Calculated properties

Calculations on Mg-site Ru (RuMg) in ordered Mg<sub>0.125</sub>Zn<sub>0.875</sub>Se [F-43m] (an ordered alloy) with DFT-r2SCAN yield a d<sub>NN</sub>(Ru–Se) at q = +2 of 2.37 Å, a displacement of Ru from the lattice site in charge state +2 of 0.04 Å, a d<sub>NN</sub>(Ru–Se) at q = +1 of 2.40 Å, a displacement of Ru from the lattice site in charge state +1 of 0.07 Å, a d<sub>NN</sub>(Ru–Se) at q = -1 of 2.50 Å and a displacement of Ru from the lattice site in charge state -1 of 0.01 Å.